Simulation summary

Crystal  Symmetry  System  Theory  Result
rhombohedral TaNb$_4$P$_5$  R$\bar{3}$m, no. 166  -  PBE  enthalpy of formation -0.60 eV per atom
tetragonal Pb$_2$ZrSnO$_6$  P4mm, no. 99  P4mm order with 67% unlike pairs  HSE06  calculated energy gap 3.45 eV
BaHg2As2  I4/mmm  +2.4% uniaxial strain along [110], other dimensions held  PBEsol  mean nearest-neighbour distance 2.911 Å; shortest Hg–neighbor distance in the first coordination shell 2.896 Å; longest Hg bond length in the first coordination shell 3.289 Å
hexagonal In$_2$GaAlO$_6$  P$\bar{6}$m2, no. 187  -  PBEsol  directional harmonic mean hole mass ⟨1/m$_h$*⟩⁻¹ 1.696 m₀; G$_{VRH}$ 79.80 GPa; E$_{VRH}$ 209.1 GPa; C11 274.4 GPa; C12 144.7 GPa